Computed values

| Compound | System | Method | Remark | Result |
|---|---|---|---|---|
| bare Co(0001) | reaction Ru(tmm)(CO)3 → C7H5O3Ru* + H* (by C-H scission; Ru(tmm)(CO)3 = tricarbonyl(trimethylenemethane)ruthenium) at a full inhibitor layer of butylphosphonic acid (bound by BuPO3H2 → PC4H10O3* + ½ H2; 5.4 per nm²), 1.47 nm² cell, gas at 10 Pa | transition-state theory on rev-vdW-DF2//r2SCAN+rVV10 | not checked against measurements; from a constrained structure, not a true saddle; the inhibitors move aside, over an unknown barrier; with estimated vibrations | log10 of the forward rate constant from the adsorbed state (s⁻¹) at 250 °C -63.8 |
| a-HfO₂ with a surface OH coverage of 6.7 per nm² | reaction [C6H6N]* + Hf(OiPr)4 → OiPr* + [C6H6N]Hf(OiPr)3 (Hf(OiPr)4 = tetraisopropoxohafnium) at a full inhibitor layer of aniline (bound by aniline + OH* → C6H6N* + H2O; 4.2 per nm²), less one molecule per cell,, 1.19 nm² cell, gas at 10 Pa | transition-state theory on ωB97M-V//r2SCAN+rVV10 | not checked against measurements; crowded by its periodic images; from a constrained structure, not a true saddle; one patch of a glass that a learned potential made; with estimated vibrations | Arrhenius activation energy of the surface reaction starting from the adsorbed state at 250 °C 0.43 eV; log10 of the forward rate constant from the adsorbed state (s⁻¹) at 250 °C 5.0 |
| bare W(110) | reaction Mo(cht)(CO)3 → Mo(cht)(CO)2* + CO* (Mo(cht)(CO)3 = tricarbonyl(cycloheptatriene)molybdenum) at a full inhibitor layer of butanethiol (bound by BuSH → C4H9S* + ½ H2; 6.1 per nm²), 1.48 nm² cell | rev-vdW-DF2//r2SCAN+rVV10 | not checked against measurements; from a constrained structure, not a true saddle; the inhibitors move aside, over an unknown barrier | E_TS − E(separated reactants) 7.97 eV; ΔE_TS, inhibited minus uninhibited surface, each at its best site 13.19 eV |
| bare TiN(100) | reaction Mo(cht)(CO)3 → C10H7MoO3* + H* (by C-H scission, on the surface's metal atoms; Mo(cht)(CO)3 = tricarbonyl(cycloheptatriene)molybdenum) at a full inhibitor layer of acetylacetone (enol) (bound by Hacac → C5H7O2* + ½ H2; 3.4 per nm²), 1.78 nm² cell, gas at 10 Pa | transition-state theory on rev-vdW-DF2//r2SCAN+rVV10 | not checked against measurements; from a constrained structure, not a true saddle; its electronic state is in doubt; with estimated vibrations | log10 of the forward rate constant from the adsorbed state (s⁻¹) at 250 °C -37.0 |
| methylated amorphous SiO₂ with 2.8 Si-CH₃/nm² and 1.4 OH/nm² (model of SiOCH) | reaction O-H* + Ir(MeCp)(chd) → O-Ir(chd)* + MeCpH (Ir(MeCp)(chd) = (1,3-cyclohexadiene)(methylcyclopentadienyl)iridium) at a full inhibitor layer of (dimethylamino)trimethylsilane (bound by SiMe3(NMe2) + H* → SiC3H9* + C2H7N; 0.7 per nm²), 1.45 nm² cell | rev-vdW-DF2//r2SCAN+rVV10 | not checked against measurements; one patch of a glass that a learned potential made; the slab may have a lower form | E_TS − E(separated reactants) 1.23 eV; energy barrier with respect to the adsorbed state 1.85 eV; ΔE_TS, inhibited minus uninhibited surface, each at its best site 0.45 eV; ΔE_rxn (separated reactants → adsorbed products) 0.54 eV; reaction energy between isolated reactants and isolated products 1.68 eV |
| bare Ru(0001) | reaction [C6H5N]H* + NiCp2 → [C6H5N]Ni(C5H5)* + CpH (NiCp2 = bis(cyclopentadienyl)nickel) at a full inhibitor layer of aniline (bound by aniline → C6H6N* + ½ H2; 1.9 per nm²), less one molecule per cell,, 1.57 nm² cell, gas at 10 Pa | transition-state theory on rev-vdW-DF2//r2SCAN+rVV10 | not checked against measurements; a higher saddle may lie on the way; a spectator ligand has slipped on or left its metal; its electronic state is in doubt; with estimated vibrations | log10 of the forward rate constant from the adsorbed state (s⁻¹) at 250 °C -9.5 |
| bare Cu(110) | reaction MoCl5 → MoCl5* (between the inhibitors) at a full inhibitor layer of butanethiol (bound by BuSH → C4H9S* + ½ H2; 5.6 per nm²), less one molecule per cell,, 1.08 nm² cell, gas at 10 Pa | transition-state theory on r2SCAN+rVV10 | not checked against measurements; from a constrained structure, not a true saddle; the adsorbed precursor is ionized, so this holds only at about one per cell; the inhibitors move aside, over an unknown barrier; the top may be a constrained point on the way into the layer; with estimated vibrations | log10 of the forward prefactor in s⁻¹ at 400 °C, with the adsorbed state as the initial state 12.2; log10 of the forward rate constant from the adsorbed state (s⁻¹) at 400 °C 9.5 |
| a-Al₂O₃ with a surface OH coverage of 7.2 per nm² | reaction C5H7O2* + H2O → Hacac + OH* at a full inhibitor layer of acetylacetone (enol) (bound by Hacac + OH* → C5H7O2* + H2O; 3.6 per nm²), 1.11 nm² cell | r2SCAN+rVV10 | this method missed its lab check on layers' densities and losses; one patch of a glass that a learned potential made; the gaseous product is hardly bound there; the slab has a lower form | ΔE_rxn (separated reactants → adsorbed products) 0.32 eV |
| clean (110) surface of molybdenum | reaction MoO2Cl2 → MoOCl2* + O* at a full inhibitor layer of pinacolborane (bound by HBpin → BC6H12O2* + ½ H2; 2.6 per nm²), 1.54 nm² cell, gas at 10 Pa | transition-state theory on rev-vdW-DF2//r2SCAN+rVV10 | not checked against measurements; from a constrained structure, not a true saddle; its electronic state is in doubt; the adsorbed precursor is ionized, so this holds only at about one per cell; the top may be a constrained point on the way into the layer; with estimated vibrations | log10 of the forward rate constant from the adsorbed state (s⁻¹) at 400 °C -1.7 |
| bare Pt(111) | H2 adsorbed on a full inhibitor layer of 3-hexyne (bound by hexyne → C6H9* + ½ H2; 3.0 per nm²), 1.67 nm² cell | r2SCAN+rVV10 | this method missed its lab check on layers' densities and losses | molecular E_ads, negative for exothermic adsorption -0.07 eV |
| clean (111) surface of rhodium | reaction Hf(NMe2)4 → C8H23HfN4* + H* (by C-H scission; Hf(NMe2)4 = tetrakis(dimethylamido)hafnium) at a full inhibitor layer of butanethiol (bound by BuSH → C4H9S* + ½ H2; 7.0 per nm²), less one molecule per cell,, 0.99 nm² cell | optB88-vdW//r2SCAN+rVV10 | not checked against measurements; a surface atom is drawn up, over an unknown barrier; from a constrained structure, not a true saddle; its electronic state is in doubt; r2SCAN+rVV10's magnetism here may be an artefact; the reference layer relaxed to a lower form | E_TS − E(separated reactants) 3.33 eV; energy barrier with respect to the adsorbed state 4.22 eV; ΔE_TS, inhibited minus uninhibited surface, each at its best site 6.13 eV |
| amorphous Si₃N₄ with 4.3 NH₂ and 4.3 NH per 100 Å² of surface | triisobutylaluminium adsorbed, 2.33 nm² cell | transition-state theory on rev-vdW-DF2//r2SCAN+rVV10 | not checked against measurements; one patch of a glass that a learned potential made; the slab has a lower form | Arrhenius activation energy for molecular desorption (250 °C) 1.68 eV; log10(k_des/s⁻¹) for molecular desorption at 150 °C 0.0; log10(k_des/s⁻¹) for molecular desorption at 250 °C 3.8; log10(k_des/s⁻¹) for molecular desorption at 350 °C 6.4; log10(k_des/s⁻¹) for molecular desorption at 450 °C 8.2 |
| amorphous WO3 with 4.1 OH per nm² (a model of tungsten's native oxide), carrying the product of O-H* + Ru(C6H6)(chd) → O-Ru(C6H6)(chd·H)* | reaction Ru(C6H6)(chd·H)* + H2 → Ru(chd·H)(H2)* + C6H6 (with the co-reactant's H-H bond parted), 1.46 nm² cell, gas at 10 Pa | transition-state theory on r2SCAN+rVV10 | not checked against measurements; a higher saddle may lie on the way; a lower path may exist; an unconfirmed saddle; one patch of a glass that a learned potential made; with estimated vibrations | Arrhenius activation energy of the surface reaction starting from the adsorbed state at 250 °C 0.46 eV; log10 of the forward prefactor in s⁻¹ at 250 °C, with the adsorbed state as the initial state 11.6; log10 of the forward rate constant from the adsorbed state (s⁻¹) at 250 °C 7.1; base-10 logarithm of the reactive sticking coefficient, 250 °C -5.1 |